Computed values

Task: estimate the GGA-PBEsol result for the band of the Si-O stretch of OH bonded to Si (mixed with the bend of OH bonded to Si; motion of the slab's own bonds; the lower in wavenumber of 2 such; one mode per cell) at the reacting site before the step O-MoOCl3* + H → O-MoOCl2* + HCl (earlier: MoOCl4 binds at O-H and loses Cl as HCl) on α-cristobalite SiO2(101) surface with 4.9 single silanol groups per nm² (cell area 1.6 nm²).
Answer: average length of the stretching bonds 1.643 Å